First-principles data

3C-SiC
functional: the RPA on the bulk modulus (on r2SCAN's orbitals)
RPA bulk modulus: 224 GPa
experiment: bulk modulus 210 GPa (cubic, polycrystal, 293 K)

Ba2Sr2BeO5 (space group Cmcm)
functional: r2SCAN
calculated smallest valence-to-conduction band separation at the same k-point: 2.50 eV